[DFT-PBEsol] Na₃InI₃Cl₃ (P1): mean electronic relative permittivity = 3.686, long-wavelength refractive index (mean over directions) = 1.920
[r²SCAN+D3(BJ)] ZnIn2SiO6 (R3) (remark: doubtful: it includes the strain energy of another functional's geometry): energy of formation = -2.1 eV/atom